Relaxed structures from a DFT study of Ta on Si's site at the Si core of the basal 90° Shockley partial in SiC (P63mc)

They can include metastable forms and reference structures, such as a clean host or a free molecule. Learned potentials proposed many of the starting structures, and made any amorphous part.

The defect in the dipole's cell (C448Si447Ta, charge -1), relaxed in r2SCAN with forces of up to 0.15 eV/Å left:
896
Lattice="19.5527 -20.1928 -1.5565 17.7566 20.1928 1.5522 0 0 12.3107" pbc="T T T"
Si 8.973 -2.387 -0.185
C 8.888 -5.507 -0.063
C 26.419 -2.808 -0.062
Si 30.438 -2.083 -0.055
C 17.594 -17.96 -0.011
Si 19.38 -17.34 -0.008
C 19.463 -15.447 -0.01
Si 15.949 -14.787 -0.008
Si 21.248 -14.822 -0.012
C 15.975 -12.898 -0.01
C 21.286 -12.921 -0.014
Si 14.207 -12.275 -0.01
Si 19.514 -12.287 -0.012
Si 24.854 -12.307 -0.022
C 14.203 -10.401 -0.012
C 19.518 -10.397 -0.012
C 24.863 -10.397 -0.017
Si 12.427 -9.794 -0.013
Si 17.739 -9.765 -0.011
Si 23.077 -9.76 -0.015
Si 28.432 -9.751 -0.02
C 12.407 -7.918 -0.018
C 17.712 -7.874 -0.011
C 23.059 -7.858 -0.013
C 28.44 -7.821 -0.015
Si 8.881 -7.357 -0.035
Si 14.166 -7.284 -0.012
Si 19.481 -7.242 -0.011
Si 24.838 -7.212 -0.015
Si 30.235 -7.193 -0.024
C 14.123 -5.407 -0.009
C 19.421 -5.354 -0.01
C 24.787 -5.322 -0.013
C 30.266 -5.281 -0.032
Si 10.641 -4.889 -0.019
Si 5.41 -4.815 -0.022
Si 15.866 -4.749 -0.007
Si 21.186 -4.709 -0.012
Si 26.569 -4.657 -0.027
Si 32.089 -4.676 -0.023
C 10.65 -3.057 -0.009
C 5.495 -2.928 -0.02
C 15.764 -2.857 0
C 21.062 -2.815 -0.016
C 32.217 -2.774 -0.042
Si 13.983 -2.254 0.002
Si 3.796 -2.239 0.01
Si 19.252 -2.2 -0.008
Si 24.606 -2.142 -0.022
C 13.78 -0.366 0.027
C 19.044 -0.314 -0.003
C 36.026 -0.3 -0.005
C 4.062 -0.345 0.071
Si 5.937 0.244 0.122
Si 11.988 0.23 0.07
Si 27.191 0.344 0.456
Si 9.405 0.205 1.201
C 8.073 -3.03 1.363
Si 25.094 0.487 1.431
C 8.969 2.097 1.412
C 20.243 -17.978 1.534
C 22.126 -15.465 1.529
C 16.817 -15.426 1.53
Si 18.592 -14.805 1.529
Si 23.924 -14.849 1.52
C 13.329 -12.878 1.531
C 18.627 -12.91 1.527
C 23.955 -12.938 1.519
Si 16.859 -12.279 1.528
Si 22.179 -12.296 1.525
C 11.548 -10.413 1.528
C 16.858 -10.396 1.527
C 22.187 -10.398 1.526
C 27.539 -10.403 1.518
Si 9.771 -9.813 1.525
Si 15.082 -9.777 1.528
Si 20.404 -9.763 1.527
Si 25.759 -9.748 1.521
C 9.762 -7.946 1.512
C 15.057 -7.894 1.526
C 20.38 -7.865 1.528
C 25.757 -7.826 1.525
Si 11.526 -7.328 1.526
Si 16.817 -7.257 1.529
Si 22.155 -7.229 1.527
Si 27.544 -7.162 1.526
C 6.257 -5.459 1.515
C 11.505 -5.466 1.529
C 16.762 -5.372 1.531
C 22.098 -5.338 1.529
C 27.54 -5.221 1.528
Si 8.029 -4.88 1.457
Si 13.236 -4.788 1.529
Si 18.516 -4.727 1.53
Si 23.871 -4.683 1.526
Si 29.4 -4.615 1.518
C 2.897 -2.872 1.54
C 13.162 -2.897 1.541
C 18.398 -2.834 1.533
C 23.738 -2.79 1.524
C 29.62 -2.744 1.486
Si 6.375 -2.359 1.525
Si 11.393 -2.311 1.525
Si 16.601 -2.217 1.54
Si 21.917 -2.18 1.528
Si 33.139 -2.165 1.522
C 21.68 -0.296 1.529
C 33.381 -0.271 1.506
Si 19.887 0.326 1.539
Si 35.176 0.341 1.526
C 14.379 2.179 1.549
C 19.72 2.219 1.542
Si 5.187 2.799 1.543
Si 10.752 2.76 1.514
Si 16.152 2.822 1.545
Si 21.469 2.86 1.542
Si 31.882 2.915 1.55
C 5.253 4.699 1.534
C 10.688 4.663 1.529
C 16.066 4.714 1.542
C 21.395 4.746 1.546
C 31.937 4.796 1.548
Si 7.059 5.312 1.506
Si 12.47 5.32 1.537
Si 17.838 5.355 1.543
C 7.079 7.233 1.524
C 12.444 7.231 1.538
C 17.797 7.251 1.543
C 23.119 7.276 1.549
C 28.426 7.316 1.546
Si 10.655 7.861 1.534
Si 16.013 7.872 1.541
Si 21.343 7.882 1.545
C 10.657 9.779 1.537
C 16.007 9.767 1.541
C 21.329 9.762 1.542
C 26.643 9.771 1.54
Si 14.229 10.407 1.54
Si 19.559 10.394 1.542
Si 24.867 10.377 1.541
C 24.865 12.246 1.535
C 14.253 12.313 1.541
C 19.573 12.285 1.542
Si 16.042 12.933 1.542
Si 21.348 12.896 1.541
C 16.101 14.827 1.545
C 21.392 14.778 1.542
Si 17.896 15.451 1.546
Si 16.27 17.997 1.548
Ta 27.608 -2.085 1.587
C 11.153 -0.42 1.591
C 1.355 -0.316 1.551
C 16.384 -0.331 1.558
Si 3.159 0.303 1.567
Si 14.566 0.286 1.582
Si 29.988 0.457 1.569
C 3.361 2.195 1.551
C 30.123 2.331 1.571
C 24.917 2.354 1.559
Si 26.684 2.937 1.603
C 26.671 4.817 1.578
Si 23.15 5.393 1.553
Si 28.426 5.445 1.552
Si 26.651 7.906 1.551
C 18.017 17.347 1.553
C 6.748 -0.523 1.758
C 28.294 -0.109 1.866
C 8.279 -0.527 2.471
Si 8.808 -2.359 2.905
Si 8.881 -7.344 3.046
C 8.877 -5.482 3.02
Si 10.615 -4.833 3.049
C 24.363 -0.243 3.021
Si 7.944 2.722 2.971
C 7.957 4.645 3.024
C 17.591 -17.96 3.071
Si 19.377 -17.339 3.072
C 19.46 -15.446 3.069
Si 15.957 -14.777 3.07
Si 21.246 -14.821 3.066
C 15.981 -12.893 3.069
C 21.284 -12.92 3.064
Si 14.21 -12.276 3.071
Si 19.512 -12.287 3.067
Si 24.856 -12.308 3.055
C 14.205 -10.403 3.068
C 19.517 -10.396 3.067
C 24.865 -10.396 3.06
Si 12.429 -9.797 3.066
Si 17.738 -9.767 3.068
Si 23.08 -9.756 3.063
Si 28.431 -9.748 3.057
C 12.414 -7.928 3.06
C 17.712 -7.875 3.068
C 23.066 -7.849 3.065
C 28.438 -7.816 3.064
Si 14.168 -7.285 3.064
Si 19.48 -7.243 3.068
Si 24.847 -7.197 3.064
Si 30.233 -7.189 3.066
C 14.126 -5.407 3.064
C 19.42 -5.355 3.07
C 24.806 -5.295 3.066
C 30.262 -5.274 3.073
Si 5.411 -4.82 3.064
Si 15.866 -4.747 3.07
Si 21.184 -4.71 3.068
Si 32.092 -4.682 3.068
Si 26.589 -4.602 3.082
C 5.5 -2.942 3.072
C 10.573 -2.938 3.055
C 15.761 -2.853 3.077
C 21.058 -2.819 3.07
C 32.219 -2.791 3.083
Si 3.791 -2.248 3.08
Si 13.974 -2.247 3.085
Si 19.249 -2.2 3.073
Si 24.589 -2.12 3.068
Si 30.452 -2.084 3.055
C 13.694 -0.365 3.139
C 3.979 -0.35 3.11
C 19.036 -0.315 3.073
C 36.017 -0.298 3.078
C 30.866 -0.225 3.051
Si 5.77 0.241 3.145
Si 0.515 0.323 3.094
Si 17.241 0.311 3.085
Si 22.537 0.358 3.054
Si 32.595 0.373 3.068
C 6.073 2.132 3.066
C 11.661 2.122 3.085
C 17.066 2.205 3.082
C 22.347 2.245 3.085
C 32.734 2.268 3.084
Si 2.495 2.832 3.093
Si 13.452 2.785 3.088
Si 18.823 2.842 3.079
Si 24.074 2.915 3.098
Si 34.501 2.877 3.081
Si 29.295 3.008 3.107
C 13.376 4.684 3.079
C 18.739 4.73 3.081
C 24.032 4.791 3.102
C 29.308 4.86 3.092
Si 9.76 5.284 3.063
Si 15.157 5.338 3.081
Si 20.502 5.37 3.084
Si 25.788 5.428 3.106
Si 31.077 5.441 3.087
C 9.759 7.213 3.072
C 15.121 7.241 3.08
C 20.463 7.26 3.083
C 25.771 7.301 3.092
Si 7.979 7.87 3.066
Si 13.333 7.866 3.079
Si 18.684 7.877 3.081
Si 23.996 7.895 3.087
Si 29.31 7.914 3.085
C 13.332 9.772 3.079
C 18.672 9.765 3.081
C 23.983 9.764 3.081
Si 11.553 10.429 3.076
Si 16.899 10.401 3.08
Si 22.212 10.386 3.081
C 16.92 12.299 3.081
C 22.217 12.267 3.079
C 11.569 12.351 3.078
Si 18.701 12.918 3.082
Si 23.99 12.864 3.073
Si 13.367 12.961 3.078
C 18.758 14.808 3.084
C 13.416 14.86 3.078
Si 20.542 15.426 3.083
Si 15.227 15.473 3.083
C 15.348 17.37 3.086
Si 18.92 17.98 3.093
C 26.407 -2.704 3.181
Si 11.818 0.221 3.186
C 27.546 2.395 3.182
Si 27.932 0.601 3.523
Si 8.341 0.214 4.292
C 8.059 -3.009 4.495
Si 30.005 0.546 4.523
C 8.798 2.083 4.501
C 20.242 -17.977 4.609
C 22.125 -15.463 4.604
C 16.812 -15.431 4.609
Si 18.589 -14.808 4.609
Si 23.923 -14.847 4.595
C 13.324 -12.888 4.61
C 18.625 -12.912 4.606
C 23.955 -12.936 4.595
Si 16.858 -12.28 4.608
Si 22.179 -12.294 4.601
C 11.548 -10.411 4.605
C 16.857 -10.397 4.608
C 22.188 -10.395 4.603
C 27.538 -10.404 4.593
Si 9.771 -9.813 4.6
Si 15.081 -9.775 4.606
Si 20.405 -9.761 4.605
Si 25.758 -9.747 4.599
C 9.763 -7.948 4.585
C 15.056 -7.891 4.605
C 20.383 -7.862 4.606
C 25.756 -7.826 4.602
Si 11.524 -7.326 4.59
Si 16.817 -7.256 4.607
Si 22.16 -7.224 4.604
Si 27.54 -7.166 4.605
C 6.258 -5.465 4.596
C 11.503 -5.46 4.582
C 16.761 -5.372 4.609
C 22.105 -5.331 4.607
C 27.528 -5.235 4.615
Si 8.02 -4.871 4.556
Si 13.242 -4.799 4.603
Si 18.515 -4.727 4.609
Si 23.879 -4.668 4.606
Si 29.332 -4.584 4.591
C 2.899 -2.866 4.62
C 13.176 -2.918 4.612
C 18.397 -2.834 4.613
C 23.743 -2.772 4.621
C 29.335 -2.614 4.582
Si 11.412 -2.364 4.625
Si 6.379 -2.3 4.608
Si 16.602 -2.217 4.616
Si 21.914 -2.176 4.612
Si 33.15 -2.167 4.61
C 1.371 -0.316 4.642
C 16.397 -0.33 4.623
C 21.673 -0.294 4.586
C 33.393 -0.276 4.619
Si 14.591 0.288 4.64
Si 19.881 0.327 4.605
Si 35.179 0.341 4.623
Si 25.109 0.389 4.6
C 3.376 2.19 4.635
C 14.395 2.182 4.622
C 19.714 2.22 4.618
C 24.958 2.287 4.636
C 30.165 2.405 4.637
Si 10.683 2.688 4.597
Si 5.207 2.784 4.627
Si 16.159 2.826 4.62
Si 21.46 2.862 4.619
Si 31.909 2.944 4.626
C 10.655 4.623 4.608
C 5.26 4.689 4.614
C 16.071 4.716 4.619
C 21.392 4.749 4.623
C 31.951 4.817 4.624
Si 7.066 5.298 4.586
Si 12.452 5.3 4.614
Si 17.841 5.356 4.62
Si 23.144 5.409 4.629
Si 28.428 5.448 4.638
C 7.082 7.226 4.601
C 12.435 7.22 4.615
C 17.799 7.252 4.62
C 23.115 7.285 4.626
C 28.426 7.317 4.628
Si 10.652 7.862 4.611
Si 16.014 7.873 4.618
Si 21.341 7.886 4.623
Si 26.65 7.907 4.629
C 10.656 9.78 4.613
C 16.007 9.767 4.618
C 21.327 9.764 4.62
C 26.642 9.77 4.617
Si 14.23 10.41 4.617
Si 19.558 10.395 4.62
Si 24.868 10.379 4.618
C 14.252 12.316 4.617
C 19.572 12.285 4.62
C 24.866 12.251 4.612
Si 16.042 12.934 4.619
Si 21.347 12.895 4.619
C 16.101 14.827 4.621
C 21.391 14.777 4.62
Si 17.896 15.452 4.624
C 18.016 17.35 4.631
Si 16.266 17.998 4.629
Si 27.342 -2.048 4.678
C 6.597 -0.403 4.687
Si 3.187 0.299 4.667
Si 26.672 2.98 4.687
C 26.662 4.84 4.659
C 11.022 -0.534 4.835
C 26.883 -0.218 4.807
C 9.481 -0.555 5.513
Si 8.973 -2.387 5.97
C 17.592 -17.963 6.146
Si 19.379 -17.341 6.149
C 19.462 -15.448 6.146
Si 15.942 -14.795 6.147
Si 21.248 -14.823 6.144
C 15.971 -12.904 6.146
C 21.285 -12.921 6.141
Si 14.205 -12.276 6.147
Si 19.513 -12.288 6.144
Si 24.854 -12.306 6.133
C 14.203 -10.402 6.144
C 19.518 -10.396 6.144
C 24.864 -10.396 6.137
Si 12.426 -9.793 6.144
Si 17.739 -9.766 6.145
Si 23.081 -9.753 6.141
Si 28.432 -9.754 6.133
C 12.407 -7.918 6.137
C 17.713 -7.874 6.145
C 23.07 -7.844 6.143
C 28.441 -7.827 6.136
Si 8.881 -7.357 6.121
Si 14.165 -7.284 6.144
Si 19.481 -7.242 6.145
Si 24.853 -7.193 6.142
Si 30.233 -7.195 6.129
C 8.888 -5.507 6.092
C 14.122 -5.406 6.146
C 19.421 -5.353 6.147
C 24.819 -5.283 6.146
C 30.26 -5.279 6.121
Si 10.641 -4.889 6.136
Si 5.411 -4.815 6.133
Si 15.865 -4.749 6.148
Si 21.185 -4.707 6.146
Si 32.084 -4.683 6.136
C 10.651 -3.057 6.146
C 5.496 -2.928 6.136
C 32.175 -2.78 6.133
Si 30.383 -2.099 6.119
C 24.226 -0.259 6.108
C 30.688 -0.215 6.109
Si 22.482 0.348 6.132
Si 32.522 0.372 6.137
C 11.688 2.123 6.141
Si 7.955 2.726 6.089
C 7.96 4.648 6.123
Si 9.761 5.288 6.142
C 9.759 7.215 6.148
Si 7.979 7.87 6.142
Si 26.612 -4.61 6.177
C 15.763 -2.857 6.155
C 21.055 -2.814 6.151
Si 13.982 -2.254 6.158
Si 3.797 -2.239 6.165
Si 19.246 -2.199 6.153
Si 24.619 -2.116 6.166
C 13.779 -0.365 6.182
C 4.063 -0.345 6.226
C 19.042 -0.313 6.155
C 36.03 -0.301 6.155
Si 11.988 0.23 6.225
Si 0.512 0.324 6.17
Si 17.233 0.311 6.167
C 6.104 2.141 6.183
C 17.063 2.205 6.163
C 22.343 2.245 6.154
C 32.715 2.26 6.163
C 27.518 2.358 6.237
Si 2.493 2.835 6.168
Si 13.464 2.797 6.152
Si 18.823 2.84 6.16
Si 24.067 2.929 6.159
Si 29.274 2.948 6.184
Si 34.493 2.87 6.163
C 13.381 4.691 6.154
C 18.739 4.729 6.16
C 24.028 4.8 6.164
C 29.296 4.823 6.176
Si 15.16 5.341 6.156
Si 20.502 5.37 6.163
Si 25.783 5.441 6.188
Si 31.066 5.426 6.164
C 15.123 7.243 6.156
C 20.463 7.26 6.162
C 25.768 7.309 6.172
Si 13.334 7.865 6.153
Si 18.684 7.877 6.16
Si 23.994 7.898 6.166
Si 29.31 7.918 6.163
C 13.333 9.77 6.154
C 18.672 9.765 6.159
C 23.982 9.766 6.158
Si 11.554 10.423 6.153
Si 16.899 10.4 6.158
Si 22.211 10.386 6.159
C 11.574 12.34 6.154
C 16.92 12.299 6.158
C 22.217 12.267 6.157
Si 18.701 12.918 6.159
Si 23.991 12.862 6.153
Si 13.37 12.956 6.157
C 18.758 14.809 6.162
C 13.422 14.852 6.16
Si 20.543 15.429 6.162
Si 15.23 15.47 6.162
C 15.355 17.366 6.17
Si 18.922 17.981 6.174
C 26.553 -2.68 6.251
Si 5.937 0.244 6.277
Si 27.171 0.539 6.534
Si 9.405 0.205 7.356
C 8.073 -3.03 7.518
Si 8.029 -4.88 7.612
Si 25.077 0.528 7.569
C 8.969 2.097 7.567
C 20.243 -17.979 7.69
C 22.126 -15.465 7.684
C 16.812 -15.43 7.685
Si 18.588 -14.808 7.683
Si 23.924 -14.849 7.675
C 13.327 -12.883 7.686
C 18.624 -12.912 7.682
C 23.955 -12.938 7.674
Si 16.857 -12.281 7.683
Si 22.179 -12.294 7.679
C 11.547 -10.413 7.684
C 16.857 -10.398 7.682
C 22.189 -10.394 7.68
C 27.539 -10.406 7.671
Si 9.771 -9.813 7.681
Si 15.081 -9.778 7.683
Si 20.405 -9.762 7.682
Si 25.759 -9.751 7.676
C 9.762 -7.946 7.668
C 15.057 -7.894 7.681
C 20.384 -7.863 7.683
C 25.758 -7.83 7.679
Si 11.526 -7.328 7.682
Si 16.817 -7.257 7.684
Si 22.16 -7.225 7.682
Si 27.547 -7.184 7.68
C 6.257 -5.459 7.67
C 11.504 -5.466 7.684
C 16.761 -5.372 7.686
C 22.106 -5.332 7.684
C 27.554 -5.269 7.687
Si 13.236 -4.788 7.684
Si 18.513 -4.727 7.686
Si 23.88 -4.675 7.684
Si 29.384 -4.65 7.677
C 2.899 -2.872 7.695
C 13.162 -2.896 7.696
C 18.392 -2.834 7.69
C 23.755 -2.783 7.687
C 29.458 -2.755 7.678
Si 6.375 -2.359 7.681
Si 11.393 -2.311 7.681
Si 16.597 -2.217 7.697
Si 21.92 -2.177 7.687
Si 33.126 -2.17 7.68
C 11.153 -0.42 7.747
C 1.358 -0.316 7.707
C 16.382 -0.33 7.714
C 21.681 -0.294 7.687
C 33.383 -0.278 7.667
Si 3.161 0.303 7.723
Si 14.565 0.286 7.738
Si 19.886 0.327 7.696
Si 35.177 0.338 7.685
Si 29.94 0.395 7.69
C 3.362 2.195 7.706
C 14.379 2.18 7.704
C 19.721 2.22 7.698
C 30.092 2.291 7.721
C 24.911 2.383 7.712
Si 5.188 2.799 7.699
Si 10.752 2.76 7.669
Si 16.151 2.823 7.701
Si 21.469 2.861 7.698
Si 31.865 2.895 7.704
C 5.253 4.699 7.689
C 10.688 4.663 7.684
C 16.066 4.714 7.697
C 21.395 4.747 7.703
C 26.666 4.844 7.736
C 31.926 4.782 7.702
Si 7.059 5.312 7.661
Si 12.47 5.32 7.693
Si 17.838 5.355 7.698
Si 23.149 5.398 7.711
Si 28.427 5.455 7.71
C 7.079 7.233 7.678
C 12.444 7.23 7.693
C 17.798 7.251 7.698
C 23.118 7.279 7.705
C 28.426 7.321 7.702
Si 10.655 7.86 7.689
Si 16.013 7.872 7.697
Si 21.343 7.883 7.701
Si 26.65 7.91 7.709
C 10.658 9.778 7.691
C 16.007 9.766 7.696
C 21.329 9.762 7.698
C 26.642 9.773 7.696
Si 14.229 10.407 7.695
Si 19.559 10.394 7.698
Si 24.867 10.378 7.697
C 24.865 12.247 7.69
C 14.253 12.312 7.696
C 19.573 12.285 7.698
Si 16.042 12.932 7.698
Si 21.348 12.896 7.696
C 16.102 14.825 7.701
C 21.392 14.779 7.697
Si 17.897 15.45 7.702
C 18.018 17.346 7.71
Si 16.27 17.996 7.708
Si 27.659 -2.089 7.752
Si 26.666 2.986 7.769
C 6.749 -0.523 7.913
C 28.17 -0.239 7.887
C 8.279 -0.527 8.626
Si 8.808 -2.359 9.061
Si 7.944 2.722 9.126
C 17.588 -17.96 9.223
Si 19.375 -17.339 9.225
C 19.459 -15.446 9.223
Si 15.953 -14.781 9.225
Si 21.246 -14.822 9.22
C 15.979 -12.896 9.224
C 21.284 -12.92 9.218
Si 14.208 -12.279 9.226
Si 19.512 -12.288 9.221
Si 24.856 -12.309 9.21
C 14.205 -10.405 9.223
C 19.517 -10.397 9.22
C 24.865 -10.399 9.214
Si 12.429 -9.798 9.222
Si 17.738 -9.767 9.222
Si 23.082 -9.756 9.218
Si 28.433 -9.757 9.212
C 12.414 -7.929 9.216
C 17.712 -7.875 9.222
C 23.069 -7.847 9.22
C 28.443 -7.835 9.217
Si 8.881 -7.344 9.201
Si 14.167 -7.285 9.219
Si 19.48 -7.243 9.222
Si 24.853 -7.199 9.219
Si 30.234 -7.199 9.223
C 8.877 -5.483 9.175
C 14.125 -5.408 9.219
C 19.42 -5.355 9.223
C 24.821 -5.292 9.218
C 30.264 -5.285 9.23
Si 5.411 -4.821 9.22
Si 10.615 -4.833 9.205
Si 15.865 -4.747 9.225
Si 21.183 -4.71 9.221
Si 32.091 -4.691 9.222
Si 26.616 -4.623 9.214
C 5.501 -2.942 9.228
C 10.573 -2.938 9.211
C 15.759 -2.853 9.233
C 21.053 -2.819 9.219
C 32.193 -2.797 9.228
C 26.562 -2.698 9.197
Si 3.792 -2.248 9.235
Si 13.972 -2.248 9.24
Si 19.246 -2.201 9.226
Si 24.664 -2.125 9.194
Si 30.414 -2.108 9.223
C 19.036 -0.316 9.229
C 36.019 -0.3 9.233
C 24.396 -0.242 9.161
C 30.83 -0.245 9.183
Si 0.516 0.322 9.25
Si 17.241 0.311 9.241
Si 22.549 0.354 9.208
Si 32.573 0.363 9.214
C 6.074 2.132 9.222
C 11.661 2.122 9.24
C 17.067 2.205 9.237
C 22.353 2.243 9.239
C 32.72 2.259 9.237
Si 2.495 2.832 9.248
Si 13.451 2.785 9.244
Si 18.824 2.842 9.235
Si 34.492 2.872 9.235
C 7.957 4.645 9.179
C 13.376 4.684 9.234
C 18.74 4.73 9.237
C 29.302 4.85 9.243
Si 9.76 5.284 9.218
Si 15.157 5.337 9.237
Si 20.502 5.37 9.24
Si 31.071 5.434 9.242
C 9.759 7.212 9.227
C 15.122 7.241 9.236
C 20.463 7.26 9.239
Si 7.979 7.868 9.22
Si 13.333 7.865 9.234
Si 18.684 7.877 9.237
Si 23.995 7.896 9.245
Si 29.309 7.914 9.242
C 13.332 9.771 9.234
C 18.673 9.764 9.236
C 23.983 9.765 9.237
Si 11.553 10.426 9.231
Si 16.899 10.4 9.235
Si 22.212 10.386 9.237
C 11.569 12.349 9.232
C 16.921 12.298 9.236
C 22.217 12.267 9.235
Si 18.702 12.917 9.237
Si 23.99 12.864 9.229
Si 13.367 12.957 9.233
C 18.759 14.807 9.239
C 13.416 14.855 9.233
Si 20.543 15.426 9.238
Si 15.227 15.47 9.238
C 15.341 17.368 9.241
Si 18.923 17.98 9.248
C 13.693 -0.365 9.295
C 3.98 -0.35 9.265
Si 5.771 0.241 9.301
Si 11.818 0.221 9.342
C 27.533 2.371 9.309
Si 24.075 2.921 9.264
Si 29.28 2.995 9.256
C 24.031 4.795 9.261
Si 25.786 5.432 9.274
C 25.77 7.303 9.251
Si 27.876 0.554 9.603
Si 8.341 0.214 10.448
Si 29.975 0.546 10.642
C 23.955 -12.937 10.75
C 9.763 -7.949 10.74
Si 11.524 -7.326 10.745
C 11.503 -5.46 10.737
Si 8.02 -4.871 10.711
C 8.059 -3.009 10.651
C 23.756 -2.777 10.731
Si 21.923 -2.179 10.748
C 21.683 -0.297 10.737
C 8.798 2.083 10.657
Si 7.066 5.298 10.741
C 20.241 -17.976 10.763
C 22.125 -15.463 10.758
C 16.813 -15.429 10.763
Si 18.59 -14.808 10.763
Si 23.923 -14.847 10.751
C 13.323 -12.89 10.765
C 18.626 -12.911 10.761
Si 16.858 -12.279 10.762
Si 22.179 -12.295 10.755
C 11.548 -10.414 10.761
C 16.858 -10.396 10.762
C 22.187 -10.397 10.756
C 27.539 -10.406 10.75
Si 9.772 -9.814 10.756
Si 15.081 -9.775 10.761
Si 20.405 -9.762 10.759
Si 25.758 -9.752 10.753
C 15.056 -7.891 10.76
C 20.382 -7.864 10.76
C 25.755 -7.834 10.757
Si 16.817 -7.257 10.761
Si 22.158 -7.227 10.759
Si 27.544 -7.182 10.753
C 6.258 -5.465 10.752
C 16.761 -5.372 10.763
C 22.104 -5.333 10.758
C 27.535 -5.267 10.754
Si 13.242 -4.799 10.759
Si 18.514 -4.727 10.763
Si 23.879 -4.676 10.753
Si 29.336 -4.598 10.758
C 2.9 -2.866 10.775
C 13.176 -2.918 10.768
C 18.396 -2.835 10.766
C 29.341 -2.627 10.756
Si 11.412 -2.364 10.781
Si 6.379 -2.3 10.763
Si 16.601 -2.217 10.771
Si 33.156 -2.169 10.752
Si 27.328 -2.077 10.804
C 6.597 -0.403 10.842
C 1.372 -0.316 10.797
C 16.397 -0.331 10.779
C 33.38 -0.275 10.765
Si 3.188 0.298 10.822
Si 14.591 0.288 10.795
Si 19.887 0.325 10.758
Si 35.173 0.341 10.774
Si 25.128 0.379 10.759
C 3.376 2.189 10.79
C 14.395 2.182 10.777
C 19.717 2.219 10.773
C 24.961 2.276 10.791
C 30.149 2.395 10.782
Si 10.683 2.687 10.753
Si 5.207 2.784 10.782
Si 16.159 2.825 10.776
Si 21.464 2.859 10.777
Si 31.896 2.938 10.779
C 10.656 4.623 10.763
C 5.26 4.689 10.769
C 16.071 4.715 10.774
C 21.393 4.747 10.779
C 26.667 4.815 10.813
C 31.946 4.811 10.778
Si 12.453 5.299 10.77
Si 17.841 5.356 10.776
Si 23.145 5.406 10.789
Si 28.426 5.437 10.795
C 7.082 7.225 10.756
C 12.436 7.219 10.771
C 17.799 7.251 10.776
C 23.115 7.283 10.783
C 28.426 7.31 10.782
Si 10.654 7.859 10.766
Si 16.014 7.872 10.774
Si 21.341 7.885 10.779
Si 26.652 7.905 10.787
C 10.659 9.776 10.769
C 16.007 9.767 10.774
C 21.328 9.763 10.776
C 26.643 9.768 10.774
Si 14.23 10.408 10.772
Si 19.558 10.394 10.775
Si 24.868 10.378 10.774
C 14.253 12.314 10.772
C 19.572 12.285 10.776
C 24.866 12.25 10.767
Si 16.042 12.932 10.774
Si 21.348 12.895 10.775
C 16.102 14.826 10.775
C 21.392 14.777 10.776
Si 17.897 15.452 10.778
C 18.019 17.349 10.784
Si 16.27 17.997 10.78
C 26.884 -0.253 10.928
Si 26.684 2.94 10.856
C 11.022 -0.534 10.991
C 9.482 -0.555 11.668
Si 7.955 2.725 12.245
C 24.239 -0.273 12.261
C 30.668 -0.19 12.251
Si 0.51 0.324 12.323
Si 17.235 0.311 12.321
Si 22.494 0.343 12.287
Si 32.513 0.382 12.285
C 6.104 2.141 12.338
C 11.688 2.123 12.296
C 17.064 2.204 12.317
C 22.346 2.24 12.311
C 32.716 2.267 12.315
Si 2.492 2.835 12.322
Si 13.464 2.797 12.307
Si 18.823 2.839 12.315
Si 24.076 2.913 12.32
Si 29.261 2.928 12.342
Si 34.493 2.872 12.315
C 7.96 4.648 12.279
C 13.381 4.69 12.31
C 18.739 4.728 12.315
C 24.031 4.79 12.32
C 29.295 4.812 12.33
Si 9.761 5.287 12.298
Si 15.16 5.34 12.311
Si 20.502 5.369 12.318
Si 25.79 5.423 12.344
Si 31.064 5.421 12.32
C 9.76 7.215 12.304
C 15.123 7.242 12.312
C 20.462 7.259 12.317
C 25.771 7.298 12.327
Si 7.979 7.868 12.299
Si 13.334 7.864 12.309
Si 18.684 7.877 12.315
Si 23.996 7.893 12.321
Si 29.309 7.913 12.319
C 13.334 9.769 12.31
C 18.672 9.764 12.314
C 23.984 9.763 12.314
Si 11.555 10.421 12.309
Si 16.899 10.4 12.313
Si 22.212 10.385 12.314
C 11.575 12.337 12.311
C 16.92 12.299 12.314
C 22.218 12.266 12.312
Si 18.701 12.918 12.315
Si 23.991 12.861 12.308
Si 13.37 12.954 12.313
C 18.758 14.809 12.317
C 13.425 14.851 12.314
Si 20.543 15.429 12.317
Si 15.232 15.47 12.315
C 15.36 17.367 12.314
Si 18.923 17.98 12.328
C 27.525 2.28 12.392
